First-principles data

Task: estimate the r2SCAN result for a Ga atom (neighbours O at 1.83, 1.84, 1.84 and 1.87 Å; nearest metal Ga at 2.86 Å; 2.46 Å from the defect) at an O vacancy (charge +2; the missing O was bonded to 3 Ga; nearest metals Ga at 2.2 Å, Ga at 2.4 Å, Ga at 2.5 Å, Ga at 2.5 Å and Ga at 2.8 Å) in amorphous oxide of Ga and Zn in the atomic ratio 5:1 (remark: not checked against measurements; a learned potential made the glass; includes a lasting rearrangement of the glass; without the cell's charged background, about 0.2 eV higher per unit of positive charge; with the core hole its sign may differ).
Answer: initial-state Ga 1s binding-energy shift (relative to its element's mean in the defect-free film) 0.52 eV and initial-state Ga 1s binding-energy shift (relative to the same atom without the defect) 0.70 eV

Q: What does r2SCAN give for a Ga atom (bonded to 4 O; 3.80 Å from the defect) at interstitial H (charge -1; as H on metal; nearest metals Zn at 1.6 Å, Zn at 2.0 Å, Zn at 3.2 Å, Ga at 3.2 Å and Zn at 3.5 Å) in amorphous oxide of Ga and Zn in the atomic ratio 1:1 (remark: not checked against measurements; a learned potential made the glass; usually not the lowest form at this charge; without the cell's charged background, about 0.2 eV higher per unit of positive charge; with the core hole its sign may differ)?
A: The initial-state Ga 1s binding-energy shift (relative to its element's mean in the defect-free film) is 0.60 eV and the initial-state Ga 1s binding-energy shift (relative to the same atom without the defect) is -0.09 eV.

Q: What does r2SCAN give for a Ga atom (bonded to 4 O; 3.22 Å from the defect) at an O vacancy (charge 0; the missing O was bonded to 2 Ga and 1 Zn; nearest metals Ga at 1.7 Å, Zn at 1.7 Å, Ga at 2.4 Å, Ga at 3.2 Å and Ga at 3.5 Å) in amorphous Ga-Zn oxide (Ga:Zn = 2:1) (remark: not checked against measurements; a learned potential made the glass; with the core hole its sign may differ)?
A: The initial-state Ga 1s binding-energy shift (relative to its element's mean in the defect-free film) is -0.03 eV and the initial-state Ga 1s binding-energy shift (relative to the same atom without the defect) is 0.16 eV.

Task: estimate the r2SCAN result for a Ga atom (bonded to 4 O; 2.67 Å from the defect) at interstitial H (charge -1; as a hydroxyl; nearest metals Ga at 2.4 Å, Ga at 2.6 Å, Ga at 2.7 Å, Ga at 2.7 Å and Ga at 2.8 Å) in amorphous oxide of In and Ga in the atomic ratio 1:5 (remark: not checked against measurements; a learned potential made the glass; metals trap two of the electrons, and in HSE06 such forms are almost never as stable as charge +1; without the cell's charged background, about 0.2 eV higher per unit of positive charge; with the core hole its sign may differ).
Answer: initial-state Ga 1s binding-energy shift (relative to its element's mean in the defect-free film) 0.10 eV and initial-state Ga 1s binding-energy shift (relative to the same atom without the defect) -0.26 eV

Q: What does r2SCAN give for a Ga atom (bonded to 4 O; to 5 O without the defect; 2.28 Å from the defect) at an O vacancy (charge 0; the missing O was bonded to 3 Ga; nearest metals Ga at 1.4 Å, Ga at 1.5 Å, Ga at 2.3 Å, Ga at 3.3 Å and Ga at 3.3 Å) in amorphous Ga2O3 (remark: not checked against measurements; a learned potential made the glass; with the core hole its sign may differ)?
A: The initial-state Ga 1s binding-energy shift (relative to its element's mean in the defect-free film) is 0.54 eV and the initial-state Ga 1s binding-energy shift (relative to the same atom without the defect) is 0.33 eV.

Q: What does r2SCAN give for a Ga atom (neighbours O at 1.82, 1.86 and 1.92 Å; H at 1.57 Å; nearest metal Ga at 3.06 Å; 1.57 Å from the defect) at an O vacancy holding one H (charge -1; as H on metal; the missing O was bonded to 1 In and 2 Ga; nearest metals Ga at 1.8 Å, In at 2.1 Å, Ga at 2.4 Å, In at 3.0 Å and Ga at 3.6 Å) in amorphous In-Ga oxide (In:Ga = 1:2) (remark: not checked against measurements; a learned potential made the glass; it may ionize in a larger cell; metals trap two of the electrons, and in HSE06 such forms are almost never as stable as charge +1; without the cell's charged background, about 0.2 eV higher per unit of positive charge; with the core hole its sign may differ)?
A: The initial-state Ga 1s binding-energy shift (relative to its element's mean in the defect-free film) is 0.05 eV and the initial-state Ga 1s binding-energy shift (relative to the same atom without the defect) is 0.16 eV.

Q: What does r2SCAN give for a Ga atom (bonded to 5 O; 3.55 Å from the defect) at an O vacancy (charge +2; the missing O was bonded to 2 In and 1 Ga; nearest metals In at 1.9 Å, In at 2.3 Å, Ga at 2.6 Å, Ga at 3.1 Å and In at 3.2 Å) in amorphous oxide of In and Ga in the atomic ratio 1:1 (remark: not checked against measurements; a learned potential made the glass; without the cell's charged background, about 0.2 eV higher per unit of positive charge; with the core hole its sign may differ)?
A: The initial-state Ga 1s binding-energy shift (relative to its element's mean in the defect-free film) is -0.26 eV and the initial-state Ga 1s binding-energy shift (relative to the same atom without the defect) is 0.02 eV.

Q: What does r2SCAN give for a Ga atom (bonded to 4 O; 3.98 Å from the defect) at interstitial H (charge -1; as a hydroxyl; nearest metals Zn at 2.5 Å, In at 2.6 Å, In at 2.7 Å, In at 2.7 Å and In at 2.7 Å) in amorphous phase of InGaZnO4 (3 K/ps quench) (remark: not checked against measurements; a learned potential made the glass; metals trap two of the electrons, and in HSE06 such forms are almost never as stable as charge +1; includes a lasting rearrangement of the glass; without the cell's charged background, about 0.2 eV higher per unit of positive charge; with the core hole its sign may differ)?
A: The initial-state Ga 1s binding-energy shift (relative to its element's mean in the defect-free film) is -0.06 eV and the initial-state Ga 1s binding-energy shift (relative to the same atom without the defect) is -0.06 eV.